First-principles data

With PET-MAD-S 1.6 (machine-learned potential), we obtain for TaNb2Ru5 in Pbam, no. 55 a bulk elastic modulus of 210 GPa.
With PET-OMat-S (machine-learned potential), we obtain for MnFeCo2 in P4/mmm, no. 123 a bulk elastic modulus of 159 GPa.
With r2SCAN+rVV10, we obtain for MnPtSe4 in P2/m, no. 10 a bulk elastic modulus of 34 GPa.
With PET-OMAD-S (machine-learned potential), we obtain for Ca3Cu3AsPSb in P-62c, no. 190 a bulk elastic modulus of 72 GPa.